Calculated properties

Formula & Space group & System & Method & Remark & Result \\
\hline
LaRhPdSi2 & I-4m2 & neutral Pd vacancy, 25-atom cell & r2SCAN+SOC & - & D(E) averaged from about 0.4 eV below to about 0.4 eV above EF 0.670 states/eV per atom \\
Al4Ga2PdY & P4/mmm & Ga_i[0] defect, 32-atom supercell & HSE06 & - & D(E) averaged from about 0.4 eV below to about 0.4 eV above EF 0.187 states/eV per atom \\
FeCu2SiSe4 & Fmm2 & - & SOGGA11 & not the ground state & D(E) averaged from about 0.4 eV below to about 0.4 eV above EF 0.421 states/eV per atom; spin polarization around the Fermi energy -50.85 %; largest on-site spin moment 3.183 μB \\
Co2Ni3Cu & P4/mmm & - & r2SCAN & - & D(E) averaged from about 0.4 eV below to about 0.4 eV above EF 0.818 states/eV per atom; spin polarization around the Fermi energy -65.69 %; largest on-site spin moment 1.923 μB \\
Al9Ni2Sr & P6/mmm & Va_Al[0] defect (2-fold site), 24-atom supercell & PBEsol & - & D(E) averaged from about 0.4 eV below to about 0.4 eV above EF 0.282 states/eV per atom \\
Cr3Ge & Pm-3n & Pb_Cr defect, 1 in every 24 substituted & r2SCAN & - & D(E) averaged from about 0.4 eV below to about 0.4 eV above EF 0.800 states/eV per atom \\
Ti8NbWN10 & Cmmm & - & mBEEF & - & D(E) averaged from about 0.4 eV below to about 0.4 eV above EF 0.442 states/eV per atom \\
Sn3Pt12Cr & P4/mmm & Ir_Pt defect (site 2 of 5), 1 in every 24 substituted & PBEsol & - & D(E) averaged from about 0.4 eV below to about 0.4 eV above EF 0.686 states/eV per atom; spin polarization around the Fermi energy 38.80 %; total spin moment per cell 5.458 μB; largest on-site spin moment 2.766 μB \\
CrB-type tantalum monoboride & - & Zr_Ta defect, 1 in every 14 substituted & r2SCAN & - & D(E) averaged from about 0.4 eV below to about 0.4 eV above EF 0.183 states/eV per atom \\
Zn9Cu3Mg & P-1 & Va_Zn[0] defect (14-fold site), 26-atom supercell & vdW-DF-C09 & - & D(E) averaged from about 0.4 eV below to about 0.4 eV above EF 0.217 states/eV per atom \\
Mo3TaSe8 & P-6m2 & - & r2SCAN & - & D(E) averaged from about 0.4 eV below to about 0.4 eV above EF 0.193 states/eV per atom \\
MgScAu2 & P63/mmc & neutral Au vacancy, 32-atom cell & r2SCAN+SOC & - & D(E) averaged from about 0.4 eV below to about 0.4 eV above EF 0.526 states/eV per atom \\
Hf8Al3GaN4 & R-3m & - & SCAN+rVV10 & - & D(E) averaged from about 0.4 eV below to about 0.4 eV above EF 0.327 states/eV per atom \\
Ba3SrPt2O9 & P-3m1 & K substituting for Ba (9-fold site), 1 in 6 & r2SCAN & - & D(E) averaged from about 0.4 eV below to about 0.4 eV above EF 0.674 states/eV per atom \\
RbO8 & P4/mmm & neutral H interstitial, 36-atom cell & SOGGA & - & D(E) averaged from about 0.4 eV below to about 0.4 eV above EF 0.458 states/eV per atom \\
Pt3Au & R-3m & neutral Au vacancy, 36-atom cell & r2SCAN & - & D(E) averaged from about 0.4 eV below to about 0.4 eV above EF 1.146 states/eV per atom \\